gas-phase dissociative ionization e⁻ + HfCl3(OEt) → HfCl2(OEt) + Cl⁺ + 2 e⁻
functional: B2GP-PLYP-D3(BJ)//ωB97X-D3(BJ)
remark: not checked against measurements
Eth (thermochemical, 0 K): 18.22 eV

F-transfer step from adsorbed CF4 to the Ru(0001) surface, CF4* → CF3* + F*
functional: optB88-vdW//rev-vdW-DF2
remark: not checked against measurements
reaction energy for separately adsorbed reactants and products: -0.71 eV

Cl at the Σ3 (110) twist grain boundary in bcc Mo, 1.19 solute atoms per nm²
functional: PBEsol
remark: the same calculation in r2SCAN missed its lab check
segregation energy at the most stable site, relative to the most stable site in bulk Mo (negative = bound): -0.51 eV

cleavage of the Si–O bond by aqueous F⁻ in the Si(OH)3-OSi(OH)F2 cluster model of SiO2, microsolvated by 3 extra waters, 1 mol/L etchant, associative route
functional: B3LYP-D4/C-PCM
remark: this method missed its lab check
ΔG(lower → upper point) at T = 25 °C using the barrier-determining pair from ωB97M-V: 49.9 kJ/mol

thermal ALD of TiAl on Al-terminated γ-TiAl(110) from Ti(N(CH3)2)2Cl2, then AlI3, then H2, doses: 10 Pa for 2 s then 100 Pa for 10 s then 100 Pa for 10 s, with 5 s purges
functional: a mean-field microkinetic model on rev-vdW-DF2 (worse than guessing on published processes)
remark: this model missed its lab check; growth from the precursor alone may be false; the model has no sink for the precursor's carbon, so any that stays limits growth; saturation is unsure, as dense layers rebuild the surface; etching, with solid TiC favoured; that may be false, as this functional puts deposition too far uphill
net Al atom uptake per ALD cycle at 300 °C: -0.78 atoms/nm²
net Ti atom uptake per ALD cycle at 300 °C: -0.78 atoms/nm²

solid Fe(C7H16N3)2(tmeda) (C7H16N3 has SMILES CC(C)[N-]N=NC(C)(C)C), molecular crystal, space group C2/c, Z = 2 in the primitive cell
functional: rev-vdW-DF2
D_calc: 1.198 g cm⁻³
unique-axis length: 16.161 angstrom

amorphous InGaZnO4 with a low mass density of 5.24 g cm⁻³, O atom (neighbours Ga at 1.87 Å (which has 4 O), Zn at 2.08 Å (4 O), Zn at 2.13 Å (4 O), In at 2.19 Å (6 O)), pristine, quenched model 2, 1 eV broadening, energies calibrated against the measured ZnO peak
functional: r2SCAN with half a core hole
remark: not checked against measurements; a learned potential made the glass
O K-edge XANES peak height (absolute cross section, peak 1 of 3): 1.10 Mb
O K-edge absorption cross section at the 2nd of 3 peaks: 1.09 Mb
O K-edge XANES peak cross-section (peak 3 of 3): 1.01 Mb

amorphous SiO2 with 4.1 OH per nm², reaction O-[C5H13O2Si]* + HfCp(NMe2)3 → O-Hf(C5H5)(NMe2)2* + [C5H13O2Si]NMe2 (HfCp(NMe2)3 = (cyclopentadienyl)tris(dimethylamido)hafnium) at a full inhibitor layer of trimethoxy(propyl)silane (bound by Si(nPr)(OMe)3 + H* → SiC5H13O2* + CH4O; 2.8 per nm²), less one molecule per cell,, 1.45 nm² cell
functional: optB88-vdW//r2SCAN+rVV10
remark: not checked against measurements; one patch of a glass that a learned potential made; the separated products may be too high; the slab has a lower form
reaction energy from the separated reactants to the separated products: 0.03 eV

polar orthorhombic (Pca21) ZrO2 with Sn on 6.25% of the cation sites and uncompensated vacancies on 3.12% of the O sites, stress-free, one quasi-random Zr30Sn2O62 cell
functional: r2SCAN+rVV10
V per cation: 34.04 Å^3
average polar distortion amplitude per anion, measured from the fluorite positions: 0.274 angstrom

cubic BAs (F-43m, #216), Sb substitutional on B (SbB), charge 0, atom: As with 3 B at 2.04 Å, 1 Sb at 2.66 Å and 3 As at 2.83 Å, 2.7 Å from the defect
functional: PBEsol ΔSCF on r2SCAN geometries
remark: such values missed their lab check
As 3d core-level shift (CLS) referenced to the ideal bulk crystal: -0.91 eV

amorphous mixed oxide of indium, gallium and zinc in the atomic proportions 5:1:3, O atom (neighbours Ga at 1.89 Å (which has 5 O), In at 2.11 Å (4 O), In at 2.42 Å (6 O), In at 2.61 Å (6 O); 2.82 Å from the defect) at an O vacancy holding one H (charge -1; as H on metal; the missing O was bonded to 2 In, 1 Ga and 1 Zn; nearest metals In at 1.8 Å, In at 1.9 Å, In at 2.7 Å, In at 3.3 Å and Ga at 3.6 Å)
functional: LAK ΔSCF on r2SCAN geometries
remark: not checked against measurements; a learned potential made the glass; it may ionize in a larger cell; metals trap two of the electrons, and in HSE06 such forms are almost never as stable as charge +1; without the cell's charged background, about 0.2 eV higher per unit of positive charge
ΔBE(O 1s) relative to the O mean in the defect-free film: -1.14 eV

gaseous Sb(SiH3)3, name: tris(silyl)antimony
functional: ωB97M-V//ωB97X-D3(BJ)
Sb 5p character of the excess-electron orbital in the relaxed anion: 41 %
Si 3p character of the excess-electron orbital in the relaxed anion: 34 %
Si 3s character of the excess-electron orbital in the relaxed anion: 14 %
H 1s character of the excess-electron orbital in the relaxed anion: 7 %
r_rms (added-electron orbital, anion at its optimized geometry): 2.6 angstrom

solid YF3 (Pnma), etch reaction YF3(s) + NH3(g) → YF3(NH3)(g)
functional: rev-vdW-DF2//r2SCAN+rVV10
remark: only r2SCAN+rVV10 has a lab check's verdict
net reaction energy per atom removed: 2.81 eV

the gas-phase reaction CH3CH(CH3)CHC(CH3)CH3 → CH3CHCHC(CH3)CH3 + CH3
functional: ωB97M(2)//PBE0-D3(BJ)
ΔH_298K of reaction: 312.0 kJ/mol

shorted FeCAP made of (001)-oriented Pca21 Hf0.5Zr0.5O2 and Mo(110) electrodes, 8 cation planes thick, ordered alloy, bcc Mo strained to fit the film, abrupt single-domain model, polarization counted from cubic fluorite, with 1 O added for each outermost cation at its top interface, polarized away from the top interface, planes counted from the interface that the polarization points away from
functional: r2SCAN+rVV10
remark: not checked against measurements
plane-resolved DOS at E = EF in cation plane no. 1: 0.029 per eV per cation
plane-resolved DOS at E = EF in cation plane no. 2: 0.0015 per eV per cation
plane-resolved DOS at E = EF in cation plane no. 3: 0.00011 per eV per cation
plane-resolved DOS at E = EF in cation plane no. 4: 1e-05 per eV per cation
plane-resolved DOS at E = EF in cation plane no. 5: 4.6e-05 per eV per cation
plane-resolved DOS at E = EF in cation plane no. 6: 0.00062 per eV per cation

Co native oxide surface model: wurtzite CoO(0001), 5.7 OH/nm², all bridging, reaction [C4H9S]* + MoCl5 → Cl* + [C4H9S]MoCl4 at a full inhibitor layer of butanethiol (bound by BuSH + OH* → C4H9S* + H2O; 5.7 per nm²), 10 Pa gas pressure, 1.40 nm² cell
functional: transition-state theory on r2SCAN+rVV10
remark: not checked against measurements; a higher saddle may lie on the way; from a constrained structure, not a true saddle; in the adsorbed product the ligand only bridges to the surface; its electronic state is in doubt; other bonds change too; with estimated vibrations
common logarithm of the rate coefficient for the reverse process (per second) at 400 °C: 10.7

SiH2I2(ads) on Si-terminated WSi2(112), tetragonal phase
functional: r2SCAN+rVV10//rev-vdW-DF2
remark: the same calculation in rev-vdW-DF2 missed its lab check
surface binding energy of the adsorbate, Eb (negative if bound): -0.66 eV
formation energy relative to HI(g), SiH4(g) and H2(g): -2.06 eV

Hf(NEtMe)4 adsorbed on bare monoclinic HfO2(-111), coverage 0.76 per nm², intact
functional: r2SCAN+rVV10
length of the shortest adsorbate-to-surface C-Hf bond: 2.88 angstrom
length of the shortest adsorbate-to-surface Hf-O bond: 2.15 angstrom
length of the shortest adsorbate-to-surface N-Hf bond: 2.30 angstrom
length of the shortest adsorbate-to-surface H-Hf bond: 2.24 angstrom
largest change in Hf-N bond length on adsorption: 0.261 angstrom
largest change in C-N bond length on adsorption: 0.028 angstrom

gaseous CH2OMe⁻, singlet, rearranged, anion of: methoxymethyl radical
functional: ωB97X-D3(BJ)
ZPE: 1.765 eV
lowest harmonic vibrational frequency: 277 1/cm
highest harmonic vibrational frequency: 3084 1/cm

3C-SiC (F-43m) with N on 3.12% of the C sites (1.5×10²¹ cm⁻³), periodic array of neutral dopants, at the undoped r2SCAN lattice, no spin-orbit coupling
functional: LAK on r2SCAN geometries
remark: not checked against measurements
dopant scattering strength for electrons 0.00 eV from the band edge at scattering vector 1.44 Å⁻¹, as rms matrix element times cell volume: 41 eV Å³

dissociation of MoH2F2 into MoHF2 and H in the gas phase
functional: B2GP-PLYP-D3(BJ)//ωB97X-D3(BJ)
remark: not checked against measurements; a ground state's spin is unsure
bond dissociation energy (BDE) at 0 K: 2.52 eV

polar orthorhombic (Pca21) HfO2 with Gd on 6.25% of the cation sites, Ce on 3.12% of the cation sites and compensating vacancies on 1.56% of the O sites, stress-free, one quasi-random Hf29Gd2CeO63 cell, uniform polarization reversal through the tetragonal structure
functional: HSE06 on r2SCAN+rVV10 geometries
remark: 4f levels left out
computed Eg (at the transition state): 4.05 eV

a free-standing (111) film of 5 cation layers cut from monoclinic (P21/c) ZrO2, with 3 HCl taken up on each face per 49 Å² cell
functional: one-shot HSE06 on r2SCAN+rVV10 orbitals and geometries
remark: not checked against measurements; sensitive to the arrangement of H
IP − IP_bare (each from the bulk valence band edge and averaged over both faces): 1.14 eV

tungsten at the coincidence-lattice interface between Ru(0001) and the N-terminated (0001) face of WC-type TaN, one solute atom per 1.01 nm², with TaN strained 2.2% and 2.2% to fit a 16:13 surface-cell match at 13.9° rotation
functional: PBEsol
remark: the same calculation in r2SCAN missed its lab check; an idealized interface, with no sites tried inside the TaN; the fracture surfaces are metastable
Rice-Wang strengthening energy per solute atom (positive = strengthening, negative = embrittling), solute remaining on the Ru surface: 0.41 eV